[GW (G0W0@PBE)] Y2GeSiO7 (#8), uniaxial strain ∥ [001]: +3%: calculated lowest direct bandgap = 6.670 eV